a-InGaZnO4 model prepared by cooling at 270 K/ps, In atom (with a share of the trapped electrons; neighbours O at 2.04, 2.05, 2.23, 2.35 and 2.49 Å; nearest metal Ga at 3.00 Å; 2.1 Å from the defect) at an O vacancy (charge 0; the missing O was bonded to 2 In and 2 Zn; nearest metals Zn at 1.7 Å, In at 1.9 Å, In at 2.1 Å, Zn at 2.6 Å and Zn at 3.2 Å) by r²SCAN ΔSCF (remark: not checked against measurements; a learned potential made the glass) → core-level In 3d binding-energy shift (relative to its element's mean in the defect-free film) 0.13 eV
amorphous In-Ga-Zn-O (In:Ga:Zn = 10:1:1), In atom (neighbours O at 2.06, 2.09, 2.12, 2.15 and 2.17 Å; nearest metal In at 3.23 Å; 3.88 Å from the defect) at interstitial H (charge +1; as a hydroxyl; nearest metals Ga at 2.4 Å, In at 2.6 Å, In at 2.9 Å, In at 3.1 Å and In at 3.3 Å) by LAK ΔSCF on r²SCAN geometries (remark: not checked against measurements; a learned potential made the glass; includes a lasting rearrangement of the glass; without the cell's charged background, about 0.2 eV higher per unit of positive charge) → core-level In 3d binding-energy shift (relative to its element's mean in the defect-free film) 0.13 eV